PBEsol on HSE06 geometries run on wurtzite GaN (space group P63mc), Li on Ga's site, charge -1, spin 1/2, about C3v symmetry, nucleus: Ga with 4 N at 1.88 to 1.97 Å, 3.87 Å from the atom with the most spin, mean of 6 alike (remark: the isotropic part lacks core polarization) finished: isotropic hf interaction constant a of ⁶⁹Ga = -9.47 MHz, ⁶⁹Ga anisotropic hyperfine parameter b (A∥ = a + 2b) = 0.32 MHz